First-principles data

We ran r²SCAN+rVV10 on CsPuBr2Cl6 in P-1 and found that its nearest-neighbour Br–Br distance is 2.34 Å, its closest Pu–Cl contact distance is 2.48 Å and its closest Cs–Cl contact distance is 3.58 Å. When YCo$_2$As$_2$ in I4/mmm is calculated with r2SCAN, the closest Co–As contact distance is 2.31 Å and the closest Y–As contact distance is 3.11 Å. We ran r2SCAN on LaRhAs in I4$_1$md and found that its ε$_2$^inter(3 eV) is 10 and its ε$_2$^inter(5 eV) is 8.8. When Sr$_3$Hf$_2$ZrAs$_6$ in C2/m is calculated with r2SCAN, the L* value is 70, the color coordinate a* is -1, the CIE 1976 b* coordinate is 18 and the metric chroma C*$_{ab}$ is 18.